## amorphous In-Ga-Zn oxide (In:Ga:Zn = 3:1:1), In atom (with a share of the trapped electrons; neighbours O at 2.12, 2.17 and 2.33 Å; nearest metal Zn at 2.62 Å; 2.9 Å from the defect) at interstitial H (charge -1; as a hydroxyl; nearest metals Zn at 2.5 Å, Ga at 2.7 Å, In at 2.7 Å, Zn at 2.7 Å and In at 2.9 Å)
r²SCAN results
remark: not checked against measurements; a learned potential made the glass; it may ionize in a larger cell; metals trap two of the electrons, and in HSE06 such forms are almost never as stable as charge +1; without the cell's charged background, about 0.2 eV higher per unit of positive charge; with the core hole its sign may differ
In 1s XPS binding energy shift (initial-state approximation) referenced to the mean of all In sites in the defect-free film: 0.24 eV
initial-state In 1s core-level binding energy shift relative to the same atom in the defect-free structure: 0.37 eV

## the aqueous cleavage of the Si-N bond of Si(CH3)(OH)2-NHSiH3 (a cluster model of SiCN) by OH⁻ with N(CH3)4⁺, 3 further explicit waters, etchant at 1 mol/L, its parts already together, associative path
PBE0-D3(BJ)/SMD//B3LYP-D4 results
remark: this method missed its lab check; the change with temperature is unreliable; ωB97M-V's Si-N barriers are far below those from measured etch rates
log10 k (Eyring, per bond, k in s⁻¹, 80 °C, 1 M preassociated etchant): 1.7

## pristine hexagonal La2O3(0001), F atom (in F4S; bonded to S, and to La of the surface; F-S 1.85 Å, F-surface La 2.73 Å) of reacted SF6 (split into F4S (on La) and 2 × F (on La)), at a coverage of 0.83/nm²
PBEsol ΔSCF on r2SCAN+rVV10 geometries results
remark: its lab check passed, but had no case like this; other products may be lower; a little less sure, as it converged slowly
F 1s BE (vs. E_vac of the adsorbate-free surface, one-point calibration to experiment): 689.76 eV

## freestanding (011)-oriented Hf0.5Zr0.5O2 thin film 8 cation layers thick, cut from the ferroelectric orthorhombic Pca2_1 phase, polar axis along c, alternating Hf/Zr layers, 1 OH⁻ added to the positive face and 1 H⁺ to the negative face per 1×2 cell (75 Å²)
r2SCAN+rVV10 results
remark: not checked against measurements; the bare film is only metastable; sensitive to the arrangement of H
ionisation energy minus that of the adsorbate-free film (taken from the bulk valence band edge, mean of both sides): 0.38 eV

## SiO2 on (11-20)-oriented SiC (4H polytype), O atom (bonded to 3 Si at 1.67 to 1.79 Å; bonded to the added Si; 1.3 Å into the amorphous SiO2 from the interface) at Si on C's site (charge +2; 0.3 Å into the 4H-SiC from the interface) in a stack
HSE06 ΔSCF results
remark: atoms' shifts narrowly missed their lab check; one small model of the interface; includes a wider rearrangement of the stack; atoms move off their sites
defect-induced shift in the O 1s binding energy of the same atom: 2.36 eV

## Ru(0001), with a quarter layer of O in hcp hollows (2×2), band of the C-C stretch of CH bonded to two C and Pt (mixed with the bend of CH bonded to two C and Pt; the 2nd highest in wavenumber of 3 such; 2 modes per cell) at the reacting site after the step Pt(MeCp)Me3 → Pt(MeCp)Me2* + Me*, 1.0 nm² cell
PBEsol results
remark: the product may have lower forms
mean bond distance of the stretching bonds: 1.429 angstrom

## amorphous In-Ga mixed oxide with a molar In-to-Ga ratio of 1:2, O atom (of a hydroxyl; neighbours Ga at 1.97 Å (which has 4 O), In at 2.21 Å (6 O), In at 2.42 Å (6 O); H at 0.995 Å; 1.0 Å from the defect) at interstitial H (charge +1; as a hydroxyl; nearest metals Ga at 2.3 Å, In at 2.6 Å, In at 2.6 Å, Ga at 2.7 Å and Ga at 2.7 Å)
LAK ΔSCF on r2SCAN geometries results
remark: a learned potential made the glass; without the cell's charged background, about 0.2 eV higher per unit of positive charge
O 1s XPS binding energy shift vs. the mean over O atoms in the defect-free film: 1.38 eV

## an intermediate of the gas-phase ligand exchange AlH(C2H5)2 + BH3 → AlH2(C2H5) + BH2CH2CH3, singlet, with both the old and the new bonds
PBE0-D3(BJ)//ωB97X-D3(BJ) results
remark: not checked against measurements
H − H(separated reactants) at 298 K: -163.2 kJ/mol

## w-AlN, Ti replacing Al, charge 0, spin 1/2, about Cs symmetry, nucleus: Al with 4 N at 1.87 to 1.90 Å, 3.13 Å from the atom with the most spin, mean of 2 alike
PBEsol on HSE06 geometries results
remark: the isotropic part lacks core polarization
a_iso(²⁷Al): 12.8 MHz
²⁷Al dipolar hyperfine coupling b (A_∥ = a_iso + 2b): 1.05 MHz

## reaction Rh(hfac)(CO)2* → Rh(hfac)(CO)* + CO* on Rh(211) precovered with 5.6 CO per nm², 1.78 nm² cell, hfac: hexafluoroacetylacetonate
RPBE//rev-vdW-DF2 results
E_a,app (from the gas-phase reactant): 2.01 eV

## Si₂=N• dangling bond with added H near the polar-face Si3N4/Al0.25Ga0.75N interface, a-Si3N4, 5.4 Å from interface 1 on metal-polar Al0.25Ga0.75N(0001)
HISS results
remark: one site in one model; shallow levels aren't counted; a lower structure may be missing; a form with H as a separate proton is probably lower; a stable charge may be missing
thermodynamically stable charge state for all Fermi levels in the Al0.25Ga0.75N gap: 0.00 e

## hydroxylated MgO(111) (13.1 bridging OH/nm²), Cl atom (bonded to B; accepting 2 H bonds from O; one of 3 alike) of intact adsorbed BCl3, at a coverage of 1.09/nm²
HSE06 ΔSCF on r2SCAN+rVV10 geometries results
remark: its lab check passed, but had no case like this; a bond of the surface opens
Cl 2p3/2 BE (vs. E_vac of the adsorbate-free surface, one-point calibration to experiment): 201.64 eV

## LaAlO3 with an amorphous structure, reaction La-O + CH3OH → La-OCH3 + H-O of one molecule with one La-O bond, site picked for a low product: 2.37 Å bond, attacked La coordinated by 6 O, leaving O coordinated by 4 La at 96°, 115°, 138° to the bond
PBE0-D3(BJ) on r2SCAN+rVV10 geometries results
remark: the same calculation in r2SCAN+rVV10 missed its lab check on reaction energies; a learned potential made the glass; other bonds change too; the search is unsure in glasses with a metal; the molecule splits at another bond first; the attacked bond doesn't fully break
energy change on reaction, starting from the free gas and the gas-free glass (negative when favoured): -1.38 eV

## rhenium solute at the Σ5 (210)[001] coincidence-site-lattice symmetric tilt boundary in bcc tungsten, one solute per 0.90 nm² of boundary area
r²SCAN results
remark: not checked against measurements
E_seg^FS (substitutional site in bulk W → as-cleaved surface site, negative = bound): -0.40 eV

## HfO2:Tb (Pca2₁, 18.8% cation-site substitution, 4.69% of O sites vacant for charge balance), zero stress, one Hf26Tb6O61 special quasirandom structure (SQS)
r2SCAN+rVV10 results
remark: the polar phase is strongly distorted
effective coordination number of Tb: 7.0
mean bond length at Tb sites: 2.325 angstrom
effective coordination number of Hf: 6.5
mean bond length at Hf sites: 2.123 angstrom
effective coordination number of O: 3.4
mean bond length at O sites: 2.147 angstrom

## F/TaSi2(10-12) (adatom, Si-terminated surface, preadsorbed Cl at 3.9 nm⁻²), slab area 1.53 × 10⁻¹⁴ cm² per cell
optB88-vdW//rev-vdW-DF2 results
remark: the same calculation in rev-vdW-DF2 missed its lab check on clean surfaces
surface binding energy of the adsorbate, E_b (negative if bound): -5.28 eV
ΔE_ads relative to the clean surface (positive = weaker adsorption): -0.19 eV

## amorphous In-Ga mixed oxide with a molar In-to-Ga ratio of 1:5, Ga atom (neighbours O at 1.81, 1.84, 1.85 and 1.88 Å; nearest metal Ga at 2.99 Å; 2.52 Å from the defect) at interstitial H (charge +1; as a hydroxyl; nearest metals Ga at 2.3 Å, Ga at 2.5 Å, Ga at 2.7 Å, In at 2.9 Å and In at 3.1 Å)
r²SCAN results
remark: such values missed their lab check; a learned potential made the glass
C_Q (e²qQ/h) of ⁷¹Ga: 19.8 MHz
asymmetry parameter of the nuclear quadrupole interaction: 0.47

## c-BN, C replacing B next to a missing N atom, charge +1, spin 1/2, about C3v symmetry, nucleus: B with 4 N at 1.56 to 1.57 Å, 5.25 Å from the atom with the most spin, mean of 3 alike
HSE06 results
remark: in a test radical the isotropic part was over 25% off the all-electron value
isotropic hyperfine parameter a for ¹¹B: 2.74 MHz
b(¹¹B) (A∥ = a + 2b): 0.53 MHz

## silicon vacancy (V_Si) in the vicinity of the Si(111)-Si3N4 interface, 0.7 Å on the Si side of interface 1, site with 1 N and 3 Si bonded neighbours
r²SCAN results
remark: one site in one model; a nearby site is lower; a lower state of another sort isn't counted; the defect moves or rebonds away from this site; includes a wider rearrangement of the stack; the same calculation in HSE06 missed its lab check
defect effective U parameter centered on charge state +1: -0.03 eV
defect effective U parameter centered on charge state 0: 0.49 eV

## reaction Ti(N(CH3)2)2Cl2* + SiH3* → Ti(N(CH3)2)2Cl* + SiH3Cl* on Si/Ti-terminated C54-TiSi2(131) (axes a < b < c)
harmonic transition-state theory on rev-vdW-DF2 results
remark: this method missed its lab check on barriers
log10 of the forward rate coefficient in s⁻¹ per surface site at 200 °C, for unit coverages of the reactants: 0.8
log10 of the forward rate coefficient in s⁻¹ per surface site at 300 °C, for unit coverages of the reactants: 3.3
log10 of the forward rate coefficient in s⁻¹ per surface site at 400 °C, for unit coverages of the reactants: 5.0
common logarithm of the rate constant of the back reaction in s⁻¹ per site, at 300 °C and unit coverages: 3.7

## SiH3Cl* dissociation to SiH3* + Cl* on the (112) face of Si-terminated tetragonal WSi2 carrying 4.0 N(CH3)2 per nm², slab area 1.24 × 10⁻¹⁴ cm² per cell
rev-vdW-DF2 results
remark: not checked against measurements
reaction energy with each species adsorbed separately: -0.79 eV

## amorphous InGaZnO4 (cooled at 3 K/ps), Zn atom (bonded to 4 O; 3.70 Å from the defect) at an O vacancy holding one H (charge -1; as H on metal; the missing O was bonded to 2 In and 1 Zn; nearest metals In at 1.8 Å, In at 1.9 Å, Zn at 2.2 Å, Ga at 3.3 Å and Zn at 3.5 Å)
r²SCAN results
remark: not checked against measurements; a learned potential made the glass; it may ionize in a larger cell; metals trap two of the electrons, and in HSE06 such forms are almost never as stable as charge +1; without the cell's charged background, about 0.2 eV higher per unit of positive charge; with the core hole its sign may differ
Zn 1s XPS binding energy shift (initial-state approximation) referenced to the mean of all Zn sites in the defect-free film: 0.14 eV
initial-state Zn 1s core-level binding energy shift relative to the same atom in the defect-free structure: 0.04 eV

## the aqueous conversion of [Ce(C2O4)3(H2O)2]³⁻ (distorted dodecahedral, doublet, ligand bound by 6 carboxyl O) to [Ce(C2O4)3(H2O)3]³⁻ (capped square antiprismatic, doublet, ligand bound by 6 carboxyl O), balanced by liquid water; ligand, in any protonation state: oxalate
ωB97M-V/SMD//B3LYP-D4 with no outer waters results
remark: not checked against measurements
Gibbs energy change under standard-state conditions at 25 °C: 14.5 kJ/mol

## Zn on Si's site near the interface of amorphous SiO2 on amorphous InGaZnO4, 5.7 Å into the amorphous SiO2 from interface 2, at a site bonded to 4 O
HSE06 results
remark: one site in one model
total spin magnetisation in charge state 0: 0.00 μ_B
nearest-neighbour distance of the Zn atom (Zn–O), q = 0: 1.750 angstrom
intrinsic atomic orbital charge, Zn atom, q = 0: 1.50 e